Task: estimate the DFT (PBEsol) result for inverse Heusler Fe2NiGa (remark: without LO-TO splitting).
Answer: highest phonon wavenumber at q = 0 (without LO–TO splitting) 270 cm^-1

Task: estimate the optB88-vdW result for Hf3Te5Se [R3].
Answer: elastic constant C33 33.55 GPa, elastic constant C44 10.33 GPa and Poisson's ratio νH in the Hill approximation 0.228

Q: What does MACE-MPA-0 (machine-learned potential) give for Pb2HfSnO6 [R3] (remark: doubtful: it relaxed to a cell whose proportions differ from the given one's by over 8%; without LO-TO splitting)?
A: The highest phonon wavenumber at q = 0 (without LO–TO splitting) is 615 cm^-1.

Task: estimate the DFT (PBEsol) result for the Mn-Ru-Zn compound MnRuZn4 [P4/mmm].
Answer: isotropic aggregate VS 2.414 km/s and Debye temperature from elastic constants 340.9 K

Q: What does hybrid DFT (HSE06) give for K2Mg2SbBi [P4mm]?
A: The calculated smallest valence-to-conduction band gap at the same k-point is 1.442 eV.

Task: estimate the hybrid DFT (HSE06) result for LaPtAl4Ge2 [R-3m].
Answer: calculated bandgap energy 0.0 eV

Q: What does PET-OMat-S (machine-learned potential) give for Ru5RhAl6 [P4/mmm]?
A: The bulk elastic modulus is 194 GPa.

Task: estimate the DFT (PBEsol) result for Sr4MgSe5 [R-3m].
Answer: long-wavelength refractive index n∞ averaged over polarisation directions 2.395 and linear birefringence (e-ray index minus o-ray index) 0.001

Q: What does DFT (PBEsol) give for the Ti-Ta-Nb-Cu compound Ti2TaNbCu8 [C2/m] (+2% equibiaxial strain in (010), other strain components zero)?
A: The electronic density of states near the Fermi level (within about 0.4 eV) is 0.456 states/eV per atom, the E_strain is 13.13 meV per atom and the average in-plane normal stress (+ tensile, − compressive) is 7.711 GPa.

Task: estimate the PET-OMat-S (machine-learned potential) result for HgCd2SSe2 [Cm].
Answer: V/N 29 A^3/atom

Task: estimate the LDA (VWN) result for Si2GeP4 [Imma].
Answer: electronic density of states near the Fermi level (within about 0.4 eV) 0.412 states/eV per atom

Task: estimate the GW (G0W0@HSE06) result for SrLa2Se2F4 [I4/mmm] (on the lattice of SrLa2S2F4).
Answer: calculated smallest valence-to-conduction band gap at the same k-point 2.979 eV

Task: estimate the r2SCAN+D3(BJ)-ATM result for anti-Ruddlesden–Popper Ca4Bi2O (shear strain of +4.5% between the [100] and [001] directions).
Answer: low-frequency dielectric constant 26

Q: What does DFT (r2SCAN) give for magnesium tin selenide (MgSn4Se5) [C2/m] (remark: without LO-TO splitting)?
A: The highest phonon wavenumber at q = 0 (without LO–TO splitting) is 203 cm^-1.

Task: estimate the GAM result for Cu2CaGeTe4 [I-42m] (-0.8% biaxial strain in the (100) plane).
Answer: V/N 33 A^3/atom

Task: estimate the r2SCAN+D3(BJ) result for KNaCu2Te2 [C2/m].
Answer: calculated bandgap energy 1.2 eV